Calculated properties

CdInPS (Pmn21, no. 31) | HSE06 hybrid DFT | theoretical minimum direct band gap: 1.57 eV
MnPtBe2 (Fm-3m, no. 225), (331)-oriented surface | r2SCAN meta-GGA | E_surf: 1.98 J m-2
CrMnB3 (Cmcm, no. 63) | r2SCAN meta-GGA | shear modulus μ: 202 GPa | Young's modulus of elasticity: 470 GPa
Au2HfAl (Fm-3m) | r2SCAN meta-GGA | incompressibility: 158 GPa
Ba2IrO5 (Pnma, no. 62) | HSE06 hybrid DFT | theoretical band gap: 2.01 eV
GeAs2Se4 (R-3m, no. 166) | r2SCAN+rVV10 | shear modulus μ: 29 GPa | Young's modulus of elasticity: 72 GPa
CaAg16Mg7Ge8O32 (I-4, no. 82) | HSE06 hybrid DFT | theoretical band gap: 1.84 eV
La3Ni2Sn3 (Cmcm, no. 63) | r2SCAN meta-GGA | D_calc: 7.34 g/cm^3 | formation energy ΔEcp relative to the most competing phases: 19 meV atom⁻¹ | energy of cohesion: 4.56 eV atom⁻¹ | electronic density of states at the Fermi level N(EF): 0.42 per eV per atom
Gd6Zn23 (Fm-3m, no. 225) | DFT (PBEsol) | incompressibility: 82 GPa
NaAlSi3O8 (P-1, no. 2), (100)-oriented surface | r2SCAN meta-GGA | E_surf: 1.14 J m-2
LaNi4Si (Cmmm), (041) surface, no spin | DFT-LDA | vacuum work function: 3.96 eV
Fe5Pt6Al (Cmmm, no. 65), (010)-oriented surface | r2SCAN meta-GGA | E_surf: 2.19 J m-2
Nb5Si3N (P63/mcm), (21-32) surface | r2SCAN meta-GGA | E_surf: 2.39 J m-2
Sr11MgV24O72 (Pm) | HSE06 hybrid DFT | theoretical band gap: 4.23 eV
Mg14Ga2O17 (Fmm2) | r2SCAN+U | E_form: -2.74 eV atom⁻¹
ZnBeSi2N4 (Pc, no. 7) | r2SCAN meta-GGA | shear modulus μ: 150 GPa | Young's modulus of elasticity: 368 GPa
Hf5Ge3C (P63/mcm), no spin | r2SCAN meta-GGA | E_form: -0.86 eV atom⁻¹
delta-TaN (Fm-3m), dilute B solute | r2SCAN meta-GGA | relaxation volume of B on the N site: 2.0 Å³
SrAcIn (P63/mmc, no. 194), (10-13)-oriented surface | r2SCAN meta-GGA | vacuum work function: 2.80 eV
yellow-phase CsSnI3 (Pnma, no. 62), (015)-oriented surface | r2SCAN+rVV10 | E_surf: 0.25 J m-2
K2NiF4-type Sr2HfO4, neutral vacant O site, under oxygen-rich conditions | r2SCAN meta-GGA | energy of formation: 6.38 eV
gamma-Bi2Sn2O7 | HSE06+D3 | theoretical minimum direct band gap: 4.26 eV | theoretical band gap including spin-orbit coupling: 3.40 eV | D_calc: 8.74 g/cm^3 | formation energy ΔEcp relative to the most competing phases: 21 meV atom⁻¹ [experiment: Bi2Sn2O7 (phase not stated): optical gap = 2.79 eV (powder, direct-transition Tauc plot, UV-vis diffuse reflectance)]
LiPbI3 (P21/m) | r2SCAN+rVV10 | average volume per atom: 38.8 Å3/atom
TiTa3C4 (Pm-3m, no. 221) | r2SCAN meta-GGA | elongation of the equilibrium crystal habit: 1 | flatness of the Wulff construction: 1 | weighted surface energy of the Wulff shape: 1.691 J m-2 | nanoparticle formation energy (size 5 nm): -0.640 eV atom⁻¹